Simulation summary

r2SCAN+U+rVV10 predicts that a RbFe(CO3)2(02-27) slab (R3, No. 146) has a surface energy γ of 0.50 J/m^2.

DFT (r2SCAN) gives ZnIn11N12 (P31m, No. 157) a magnetic moment of 0.00 Bohr magnetons per atom.

DFT (r2SCAN) predicts that a NiIrGe2(111) slab (Pmn2_1, No. 31) (NM calculation) has a surface energy γ of 1.70 J/m^2.

DFT (r2SCAN) gives YRhMoO6 (Pna21) a magnetic moment of 0.00 Bohr magnetons per atom.